DFT results

With DFT (r2SCAN), we obtain for the (001) Ge16 O48 Sn7 W1 surface (C2) a γ_surf of 0.85 J m-2. With r²SCAN (on a learned potential's structures, which DFT didn't relax again where its forces were small, with any size correction from that potential's own relaxations), we obtain for K2 O3 Zr1 (Pnma) a lowest energy barrier for long-range migration of interstitial Cu of 1.037 eV. With r²SCAN+rVV10, we obtain for pyrochlore In2Ir2O7 a net spin moment of 0.18 μB/atom. With an independent-particle absorption spectrum (r²SCAN, shifted to HSE06's gap), we obtain for Ag3AsSe4 (Pmn21) (gap: HSE06, wavelength: 589, thickness: 500) a theoretical blueshift of the optical absorption onset from the electronic band gap of 0.12 eV, a 589 nm refractive index of 3.61 and a refractive-index anisotropy at 589 nm of 0.749.